Formula  Symmetry  Case  Theory  Remark  Result
Cs1 Gd1 S2  R-3m  -  HSE  -  calculated largest gap near E_F 2.749 eV; calculated occupied-unoccupied gap 2.749 eV; maximum spin magnetic moment on a single atom 7.015 μB
D022 titanium trialuminide  -  Ru-for-Al substitution (site 2 of 2), 1 in 27  r²SCAN  -  substitutional energy 0.3 eV
Ni1 Si2 Ti2  P4/mbm  -  MACE-MPA-0 (machine-learned potential)  -  volume per atom 14 Å^3/atom
Cd2ZnTe3  Cc  I substituting for Te (site 2 of 3), 1 in 18  PET-MAD-S 1.6 (machine-learned potential)  -  substitutional energy 0.2 eV
ordered In0.25Al0.75P0.75As0.25  Cm  neutral In monovacancy, 48-atom cell  LDA  doubtful: the moment doesn't fit the electron count, so bands are partly filled on this k-mesh  total spin moment m_s of the cell 1.834 μB; maximum spin magnetic moment on a single atom 0.613 μB
CoGa4Al  I4/mcm  Pb substituting for Al, 1 in 4  HSE  -  DOS near E_F (about ±0.4 eV) 0.256 states/eV per atom
CaPd2P2  P2/m  Ta substituting for Ca, 1 in 6  optPBE-vdW  -  DOS near E_F (about ±0.4 eV) 0.404 states/eV per atom
Hf1 N5 Nb1 Zr3  I4mm  -  rev-vdW-DF2  -  DOS near E_F (about ±0.4 eV) 0.356 states/eV per atom
arsenic  P-3m1  free-standing 2D crystal, 4 layers  r²SCAN+D4  -  EA 4.3 eV
Co1 Fe2 Mn1 Pt2 (110)  P4mm  5.6 Å film  LDA  doubtful: it includes the strain energy of another functional's geometry  surface energy γ 3.2 J/m²
tantala  Pmmn  C-for-O substitution (site 3 of 3), 5% C  GGA-PBEsol  -  calculated occupied-unoccupied gap 0.000 eV
Ag2 Si1 Te4 Zn1  I-42m  Ga-for-Si substitution, 1 in 5  rev-vdW-DF2  doubtful  substitutional energy -0.9 eV
As2 K2 Pb1 Sn1  P3m1  -  PET-MAD-S 1.6+D3(BJ) (machine-learned potential)  -  Hill-averaged shear modulus G_H 18.25 GPa; VRH Young's modulus 45.31 GPa; C11 52.56 GPa; C12 18.36 GPa; C13 19.06 GPa; C33 45.18 GPa
Cd1 Sb2 Sr2 (100)  Cmc21  9.5 Å film  LDA  doubtful: it includes the strain energy of another functional's geometry  surface energy γ 0.8 J/m²
Sr2PdLiAs2  Amm2  -  PET-OMat-S (machine-learned potential)  -  volume per atom 24 Å^3/atom
rhombohedral ScCuO2  -  Sn-for-Sc substitution, 1 in 13  r²SCAN  -  total spin moment m_s of the cell 1 μB; maximum spin magnetic moment on a single atom 0.212 μB